r2SCAN+rVV10 run on Q³ α-cristobalite SiO₂(101) surface (4.9 SiOH nm⁻²), band of the bend of CH bonded to two C and Ru (mixed with the C-C stretch of CH bonded to two C and Ru; the 4th highest in wavenumber of 5 such; 2 modes per cell) at the reacting site before the step O-Ru(C5H5)* + HCOOH → O-Ru(O2CH)* + CpH (earlier: RuCp2 binds at O-H and loses Cp as CpH), 1.6 nm² cell (remark: such values missed their lab check in r2SCAN+rVV10) finished: intensity-weighted harmonic frequency ΣI_iω_i/ΣI_i = 994 cm-1, harmonic frequency with H replaced by D = 770 cm-1